Calculated properties

Ba₂CuUO₆ (I4/m, No. 87); r²SCAN+U; formation energy from the elements: -2.92 eV/atom
Fe7Ga5Al19 (Pm), (10-1) surface, no spin; DFT-r2SCAN (remark: may be polar); surface energy per unit area: 1.64 J/m²
Sn4Bi3 (I-43d); r²SCAN, intrinsic part, bands filled at 300 K; r2SCAN SHC: 1292 ħ/e S/cm; r²SCAN intrinsic SHC for a spin current polarized along its flow direction: 0 ħ/e S/cm
W₄Re₃CN₂ (P-6m2, No. 187); DFT-r2SCAN; formation energy from the elements: -0.20 eV/atom
Sc₄ZnAl₃ (R-3m, No. 166); DFT-r2SCAN; formation energy from the elements: -0.46 eV/atom
ordered In₀.₂₅Ga₀.₅Al₀.₂₅Sb (I-42m, No. 121); DFT-HSE06; computed minimum direct band gap: 0.89 eV
Ca₂CoH₆ (Fm-3m, No. 225); DFT-r2SCAN; average volume per atom: 9.4 A^3/atom
Li₅Nb₅WO₁₈ (P3, No. 143); r²SCANh; computed energy gap: 4.15 eV
Mo₃Si (I-42m, No. 121); DFT-r2SCAN; ρ_calc: 8.81 g/cm^3; crystal binding energy relative to isolated atoms: 5.61 eV/atom; DOS at the Fermi level: 0.387 per eV per atom [expt.: Mo3Si (cubic, Pm-3n): density 8.8 g/cm³]
Sc₁₇Ti₁₈N₃₆ (I-4m2, No. 119); DFT-PBEsol; formation energy from the elements: -1.94 eV/atom
Hf₃C₂Te (P6₃/mmc, No. 194); r²SCAN+rVV10; ρ_calc: 12.17 g/cm^3; E_compound − E_competing phases: 25 meV per atom; crystal binding energy relative to isolated atoms: 7.34 eV/atom; DOS at the Fermi level: 0.15 per eV per atom
NaF (P6₃/mmc, No. 194); r²SCANh; formation energy from the elements: -2.93 eV/atom [expt.: NaF (Fm-3m): formation enthalpy -569 kJ/mol (standard enthalpy)]
SrLaGaSnO₆ (Pc, No. 7); DFT-r2SCAN; average volume per atom: 12.6 A^3/atom
(10-11) NaAu₂Tl surface (P6₃/mmc, No. 194); DFT-r2SCAN; WF: 3.21 eV
Li₂MgSiTe₄ (I-4, No. 82); r²SCAN, of the electrons alone, at long wavelengths; refractive index: 2.343; birefringence magnitude: 0.068
Fe₂O(CO₂)F₄ (P2₁/c, No. 14), element: O; HSE06, with a core hole; largest O 1s core-level shift between sites in HSE06: 4.40 eV
Al2Si5As2 (P3m1); DFT-r2SCAN; formation energy from the elements: -0.24 eV/atom
MgCN₂ (R-3m, No. 166); r²SCANh; average volume per atom: 10.8 A^3/atom
MgWO₄ (C2, No. 5); r²SCANh; ε_inf: 3.63; lowest zone-center optical phonon frequency: 66 1/cm; top of the phonon spectrum at Γ with the LO–TO correction applied: 1057 1/cm
CaY₂S₃ (P6₃/mmc, No. 194); DFT-r2SCAN; formation energy from the elements: -2.27 eV/atom
Y₂S₃ (Pnma, No. 62); r²SCAN+rVV10; formation energy from the elements: -2.43 eV/atom [expt.: Y2S3 (P21/m): formation enthalpy -1180 kJ/mol (298 K)]
(110) ZnTe surface; r²SCAN+rVV10; surface energy per unit area: 0.44 J/m² [expt.: surface energy 0.56 J/m² ((110) face, fracture energy, fracture experiments)]
SnSO₄ (P-1, No. 2); DFT-HSE06; computed energy gap: 4.47 eV
V₃NiB₅ (Cmcm, No. 63); DFT-r2SCAN; average volume per atom: 8.3 A^3/atom